Simulation summary

tausonite (STO) (-3.6% (110) biaxial strain, out-of-plane dimension fixed) was studied in DFT (PBE), where its mean nearest-neighbor separation equals 2.071 Å, its distance from strontium to the closest atom in its first coordination shell equals 2.687 Å and its longest Sr bond length in the first coordination shell equals 2.787 Å.

Within DFT (PBEsol), tetragonal Ba₂NbZrO₆ [P4/mmm] (-4.5% (100) biaxial strain, out-of-plane dimension fixed) is found to have a mean nearest-neighbor separation of 2.144 Å, a distance from zirconium to the closest atom in its first coordination shell of 1.974 Å and a longest Zr bond length in the first coordination shell of 2.067 Å.

Within rev-vdW-DF2, hexagonal SnReSe₄ [P-6m2] (+1.6% (0001) biaxial strain, out-of-plane dimension fixed) is found to have a mean nearest-neighbor separation of 2.664 Å, a distance from rhenium to the closest atom in its first coordination shell of 2.584 Å and a longest Re bond length in the first coordination shell of 2.584 Å.

cubic ordered Ba₀.₅Sr₀.₅TiO₃ [Fm-3m] (fixed BaSrZr₂O₆ cell) was studied in DFT (PBEsol), where its mean nearest-neighbor separation equals 2.251 Å and its mean bond length between the Ti site and its 6 nearest neighbours equals 2.079 Å.

Within DFT (PBEsol), TaNbRu2 [P4/mmm] (+2.25% biaxial strain in the (001) plane, other dimensions held) is found to have a mean nearest-neighbor separation of 2.732 Å, a distance from tantalum to the closest atom in its first coordination shell of 2.693 Å and a longest Ta bond length in the first coordination shell of 2.693 Å.

Within DFT (PBE), orthorhombic TiAlB₄ [Pmmm] (fixed ZrAlB₄ cell) is found to have a mean nearest-neighbor separation of 2.006 Å and a mean bond length between the Ti site and its 12 nearest neighbours of 2.473 Å.

GeSi7C8 [P3m1] (+1.5% shear strain between [1-100] and [0001]) was studied in DFT (PBE), where its mean nearest-neighbor separation equals 1.898 Å, its distance from silicon to the closest atom in its first coordination shell equals 1.882 Å and its longest Si bond length in the first coordination shell equals 1.910 Å.

trigonal PbSi₂ [P3m1] (fixed SnSi₂ cell) was studied in r2SCAN meta-GGA, where its mean nearest-neighbor separation equals 2.455 Å and its mean bond length between the Pb site and its 4 nearest neighbours equals 2.713 Å.

trigonal TiTaNbC₃ [P3m1] (fixed VTaNbC₃ cell) was studied in r2SCAN meta-GGA, where its mean nearest-neighbor separation equals 2.179 Å and its mean bond length between the Ti site and its 6 nearest neighbours equals 2.167 Å.

cubic ordered Zr₀.₂₅Ti₀.₇₅N [Pm-3m] (uniaxial [001] strain of +2%, laterally clamped) was studied in DFT (PBEsol), where its mean nearest-neighbor separation equals 2.158 Å, its distance from titanium to the closest atom in its first coordination shell equals 2.158 Å and its longest Ti bond length in the first coordination shell equals 2.201 Å.

Within DFT (PBEsol), cubic scandium mononitride [Fm-3m] (fixed TiN cell) is found to have a mean nearest-neighbor separation of 2.102 Å and a mean bond length between the Sc site and its 6 nearest neighbours of 2.102 Å.

Within DFT (PBE), a two-dimensional crystal of ordered AlTe₀.₅Se₀.₅ is found to have a mean nearest-neighbor separation of 2.571 Å, a height difference Δz between the highest and lowest atoms of 5.018 Å, a unit cell dimension a of 3.950 Å and a mean bond length between the Al site and its 4 nearest neighbours of 2.587 Å.

Within DFT (PBE), rhombohedral ordered Ga₀.₅Al₁.₅O₃ [R-3] (+2% (0001) biaxial strain, out-of-plane dimension fixed) is found to have a mean nearest-neighbor separation of 1.908 Å, a distance from aluminum to the closest atom in its first coordination shell of 1.884 Å and a longest Al bond length in the first coordination shell of 2.044 Å.

tetragonal VTiCN [P4/mmm] (uniaxial [001] strain of +2%, laterally clamped) was studied in DFT (PBEsol), where its mean nearest-neighbor separation equals 2.096 Å, its distance from carbon to the closest atom in its first coordination shell equals 2.096 Å and its longest C bond length in the first coordination shell equals 2.112 Å.

beta-silicon nitride [P6₃/m] ([0001], [11-20] shear strain component = +6.75%) was studied in DFT (PBE), where its mean nearest-neighbor separation equals 1.743 Å, its distance from silicon to the closest atom in its first coordination shell equals 1.741 Å and its longest Si bond length in the first coordination shell equals 1.756 Å.

baddeleyite-type hafnia (uniaxial [001] strain of -3%, laterally clamped) was studied in DFT (PBEsol), where its mean nearest-neighbor separation equals 2.055 Å, its distance from hafnium to the closest atom in its first coordination shell equals 2.028 Å and its longest Hf bond length in the first coordination shell equals 2.179 Å.

tetragonal CaPbTi₂O₆ [P4/mmm] (fixed CaPbNb₂O₆ cell) was studied in DFT (PBEsol), where its mean nearest-neighbor separation equals 2.154 Å and its mean bond length between the Ti site and its 6 nearest neighbours equals 2.004 Å.

Within DFT (PBEsol), monoclinic PbSi₃C₂Ge₂ [Cm] (+1% (001) biaxial strain, out-of-plane dimension fixed) is found to have a mean nearest-neighbor separation of 2.106 Å, a distance from silicon to the closest atom in its first coordination shell of 1.847 Å and a longest Si bond length in the first coordination shell of 1.960 Å.

Within r2SCAN meta-GGA, InAl4Sb5 [Cm] (on the lattice of InGa4Sb5) is found to have a mean nearest-neighbor separation of 2.674 Å and a mean bond length between the Al site and its 4 nearest neighbours of 2.668 Å.

Within DFT (PBEsol), tetragonal TiVO₄ [P-42₁m] (uniaxial [001] strain of -3%, laterally clamped) is found to have a mean nearest-neighbor separation of 1.878 Å, a distance from vanadium to the closest atom in its first coordination shell of 1.861 Å and a longest V bond length in the first coordination shell of 1.921 Å.

Within DFT (PBEsol), orthorhombic tungsten tetraboride [Immm] (+1.5% (001) biaxial strain, out-of-plane dimension fixed) is found to have a mean nearest-neighbor separation of 1.876 Å, a distance from boron to the closest atom in its first coordination shell of 1.792 Å and a longest B bond length in the first coordination shell of 1.948 Å.

Within DFT (PBE), rutile zinc difluoride ([001], [100] shear strain component = +1.5%) is found to have a mean nearest-neighbor separation of 2.062 Å, a distance from fluorine to the closest atom in its first coordination shell of 2.062 Å and a longest F bond length in the first coordination shell of 2.078 Å.

Within DFT (PBEsol), trigonal CoPd₃Cu₂Sn₆ [P-3m1] (fixed CoAu₃Cu₂Sn₆ cell) is found to have a mean nearest-neighbor separation of 2.663 Å and a mean bond length between the Pd site and its 8 nearest neighbours of 2.767 Å.

Within DFT (PBE), orthorhombic HfMoCo₂Si₂ [Pmn2₁] (fixed TiMoCo₂Si₂ cell) is found to have a mean nearest-neighbor separation of 2.358 Å and a mean bond length between the Hf site and its 11 nearest neighbours of 2.711 Å.